First-principles data

According to DFT-PBEsol, AgCo2Sn4 intermetallic (R-3m, rhombohedral) has a formation energy from the elements of -0.09 eV/atom.
At the PET-OMat-S (machine-learned potential) level, gadolinium cobalt lead silicide (GdCoPbSi2) (Ama2, orthorhombic) shows a formation energy from the elements of -0.32 eV/atom.
At the rVV10 level, Sn2TiS2Se4 (P3m1, trigonal) shows a formation energy from the elements of -0.60 eV/atom.
At the MACE-MPA-0 (machine-learned potential) level, yttrium sulfide (Y5S7) (C2/m, monoclinic) shows a formation energy from the elements of -2.09 eV/atom.